DFT results

formula, symmetry, functional, result
rhombohedral SnHfSr₂O₆, "R3̄, No. 148", r2SCAN, E_form -3.1 eV per atom
monoclinic Pb₂Na₂O₃, "C2, No. 5", r2SCAN, ρ 6.62 g/cc; cohesive energy of the solid 3.67 eV per atom
rhombohedral Au₃Pd₅Th₆, "R3, No. 146", "r²SCAN, from the Fermi surface", mean plasma frequency 1.93 eV
monoclinic Cu₂SiSe₃, "Cc, No. 9", HSE06, magnetic moment per atom 0.0 μB/atom